DFT results

At the r2SCAN meta-GGA level, Fe on Dy's site in Dy2O3 (Ia-3) (on the 8a site with 6 O neighbours at a mean 2.28 Å) shows a unpaired electrons outside 4f shells (charge +2) of 3, a unpaired electrons outside 4f shells (charge +1) of 4, a unpaired electrons outside 4f shells (charge 0) of 5, a unpaired electrons outside 4f shells (charge -1) of 4 and a unpaired electrons outside 4f shells (charge -2) of 3.